PBE gives LiInC12 (P6/mmm) a formation enthalpy of 0.0 eV/atom.